First-principles data

[HISS] Ru2Ga3 (space group I4/mmm, No. 139): V/N = 14 Å^3/atom
[MACE-MPA-0 (machine-learned potential)] Ba2YAlO5 (space group Imma, No. 74), using the Ba2InAlO5 cell parameters: lowest optical-branch frequency at the BZ center (negative for an imaginary mode) = -65.61 1/cm